Calculated properties

Task: estimate the r2SCAN meta-GGA result for the 193Ir Mössbauer spectrum of ordered Ta2.5Nb2.5Ir [C2/m].
Answer: Ir isomer shift δ (vs. Ir metal) 1.32 mm/s

Q: What does r2SCAN meta-GGA give for the 193Ir Mössbauer spectrum of Y3NiIr [C2/m]?
A: The Ir isomer shift δ (vs. Ir metal) is 2.45 mm/s.

Q: What does r2SCAN meta-GGA give for the 193Ir Mössbauer spectrum of Mg2IrSn2 [C2/m]?
A: The Ir isomer shift δ (vs. Ir metal) is 0.19 mm/s.

Task: estimate the r2SCAN meta-GGA result for the 193Ir Mössbauer spectrum of IrPtP [P2_1/c].
Answer: Ir isomer shift δ (vs. Ir metal) -0.16 mm/s

Q: What does r2SCAN meta-GGA give for the 193Ir Mössbauer spectrum of NbV5Ir2 [P-4m2]?
A: The Ir isomer shift δ (vs. Ir metal) is 2.24 mm/s.

Task: estimate the r2SCAN meta-GGA result for the 193Ir Mössbauer spectrum of La2AgIrO6 [R-3].
Answer: Ir isomer shift δ (vs. Ir metal) -0.12 mm/s

Q: What does r2SCAN meta-GGA give for the 193Ir Mössbauer spectrum of Mg2IrIn3 [P6_3/mmc]?
A: The Ir isomer shift δ (vs. Ir metal) is -0.88 mm/s.

Task: estimate the r2SCAN meta-GGA result for the 193Ir Mössbauer spectrum of TiRhIrCu [Pmmm].
Answer: Ir isomer shift δ (vs. Ir metal) 0.80 mm/s